DFT results

Al1 I1 In1 P1 (#99) | rev-vdW-DF2 | ρ 4.586 g/cm³ | ⟨dNN⟩ 2.795 angstrom | lattice parameter a 3.602 angstrom | c lattice constant 8.361 angstrom | mean Al-site bond distance (CN = 5) 2.617 angstrom
intermetallic AgPdGa6 (#123) | DFT-PBE | ρ 6.910 g/cm³ | ⟨dNN⟩ 2.630 angstrom | lattice parameter a 4.035 angstrom | c lattice constant 9.338 angstrom | mean Ag-site bond distance (CN = 16) 3.378 angstrom
tin cadmium oxide (SnCdO2) (#6) | DFT-PBE | ρ 6.117 g/cm³ | ⟨dNN⟩ 2.155 angstrom | lattice parameter a 5.175 angstrom | unit cell dimension b 3.554 angstrom | c lattice constant 11.65 angstrom | conventional unit cell angle β 91.56 degrees
Ge1 S3 Se1 Sn1 (#156) | rVV10 | ρ 4.440 g/cm³ | ⟨dNN⟩ 2.581 angstrom | lattice parameter a 3.669 angstrom | c lattice constant 11.76 angstrom | mean Ge-site bond distance (CN = 6) 2.571 angstrom
Al3AsSb2 (Cc) | DFT (r2SCAN) | ρ 4.072 g/cm³ | ⟨dNN⟩ 2.539 angstrom | lattice parameter a 7.360 angstrom | unit cell dimension b 12.76 angstrom | c lattice constant 7.352 angstrom | conventional unit cell angle β 109.3 degrees
3C-gallium(III) phosphide | DFT-PBEsol | ρ 4.157 g/cm³ | ⟨dNN⟩ 2.355 angstrom | lattice parameter a 5.439 angstrom | mean P-site bond distance (CN = 4) 2.355 angstrom [observed: density = 4.129 g/cm³ (zinc-blende, X-ray density from lattice constant), a = 5.45 Å (cubic, 298 K)]
SnNbMoSe6 (P3m1) | rev-vdW-DF2 | ρ 6.378 g/cm³ | ⟨dNN⟩ 2.631 angstrom | lattice parameter a 3.575 angstrom | c lattice constant 18.38 angstrom | mean Nb-site bond distance (CN = 6) 2.628 angstrom
WSeTe (P-6m2) | rev-vdW-DF2 | ρ 9.429 g/cm³ | ⟨dNN⟩ 2.644 angstrom | lattice parameter a 3.415 angstrom | c lattice constant 13.62 angstrom | mean W-site bond distance (CN = 6) 2.644 angstrom